First-principles data

crystal	case	theory	remark	isotropic hyperfine parameter a(⁶⁹Ga) [MHz]	⁶⁹Ga anisotropic hyperfine parameter b (A∥ = a + 2b) [MHz]
wurtzite GaN	V<sub>N</sub> center, charge 0, spin 1/2, about Cs symmetry, nucleus: Ga with 3 N at 1.95 to 1.96 Å, with the most spin	HSE06	the isotropic part lacks core polarization	766	32.7